DFT results

Crystal; Space group; Method; Result
MoMgB4; No. 191; r2SCAN+rVV10; "D_calc 5.02 g/cm^3; energy relative to competing phases 33 meV per atom; cohesive energy of the solid 5.83 eV/atom; N(EF) 0.16 per eV per atom"
InNi2SbO6; No. 146; r2SCAN; "D_calc 6.77 g/cm^3; cohesive energy of the solid 4.63 eV/atom"
Pd4Pt4Cd; I4/mmm; r2SCAN; "D_calc 15.76 g/cm^3; energy relative to competing phases 12 meV per atom; cohesive energy of the solid 4.62 eV/atom; N(EF) 1.13 per eV per atom"
CuGe12Si16P3; No. 1; r2SCAN; "D_calc 3.71 g/cm^3; energy relative to competing phases 70 meV per atom; cohesive energy of the solid 4.21 eV/atom"
Zn4CdTeSe4; No. 119; r2SCAN+rVV10; "D_calc 5.51 g/cm^3; energy relative to competing phases 35 meV per atom; cohesive energy of the solid 2.87 eV/atom"
D019 Ti3Ga; P63/mmc; r2SCAN; "D_calc 5.46 g/cm^3; cohesive energy of the solid 4.57 eV/atom; N(EF) 0.424 per eV per atom"
Sn2Te5; No. 1; r2SCAN+rVV10; "D_calc 6.19 g/cm^3; energy relative to competing phases 105 meV per atom; cohesive energy of the solid 2.84 eV/atom; N(EF) 0.37 per eV per atom"
Bi7Lu8SiO32; No. 5; r2SCANh; "D_calc 9.56 g/cm^3; energy relative to competing phases 55 meV per atom"